Simulation summary

Crystal & Case & Functional & Remark & Harmonic wavenumber [cm-1] \\
\hline
β-Si3N4(0001) with 6.0 NH2 and 6.0 NH per nm² & band of the symmetric N-H stretch of hydrogen-bonded NH2 bonded to two Si (one mode per cell) at the reacting site after the step N-MoCl4* + NH3 → N-MoCl3(NH2)* + HCl (earlier: MoCl5 binds at N-H and loses Cl as HCl; one surface proton had also moved), 1.5 nm² cell & rev-vdW-DF2 & such values missed their lab check in r2SCAN+rVV10; the product may have lower forms & 2839 \\